| compound | symmetry | functional | result |
|---|---|---|---|
| TiTa6Mo5 | Cmmm | r²SCAN | site moments (Ti) 0.33 μB |
| Zr6MnAu2 | P-62m | r²SCAN | site moments (Mn) 2.07 μB |
| Sc2Sb | I4/mmm | r²SCAN | site moments (Sb) -0.03 μB |
| Co22B6Sb | Fm-3m | r²SCAN | site moments (B) -0.10 μB |